First-principles data

a 5-atom Ta cluster on Si(111), with one CH3 on each top Si atom, lowest form found, unreacted with the surface
functional: DFT-PBEsol
remark: the same calculation in r2SCAN+rVV10 missed its lab check; may include a change of the surface itself; rests on an intact structure that is metastable against reacting with the surface
Eb/n relative to isolated adatoms (positive = attractive): 5.12 eV
energy to remove one atom from the cluster as an isolated adatom: 6.78 eV